Simulation summary

AuIn₂Sn₂(001) surface in C2/m (12.7 Å thin film) was studied in GGA-PBE, where its WF equals 4.01 eV.
Within GGA-PBEsol, the (101) surface of CoSn2 in I4/mcm (8.2 Å film) is found to have a WF of 4.37 eV.
A two-dimensional structure of ZrSeTe in P3m1 (2 ML) was studied in r²SCAN, where its WF equals 4.98 eV.
copper(II) oxide(101) surface in P4₂/mmc (7.7 Å thin film) was studied in PBE+D3(BJ), where its WF equals 5.43 eV. Measurements on CuO (C2/c) find a work function of 5.34 eV (photoemission).
A thin film exposing the (110) face of SrMgScCd (thickness: approx. 8 Å) was studied in MS2, where its WF equals 3.20 eV.
Within LDA, a two-dimensional structure of copper monoselenide in Pmmn (1L) is found to have a WF of 4.97 eV.
Within GGA-PBEsol, WMoGeSi₃(010) surface in Amm2 (6.8 Å thin film) is found to have a WF of 4.35 eV.
Within GGA-PBEsol, a thin film exposing the (010) face of InSn (~10 Å slab cut parallel to {110} of the cubic parent structure, with Al occupying the outermost In sites) is found to have a WF of 4.08 eV.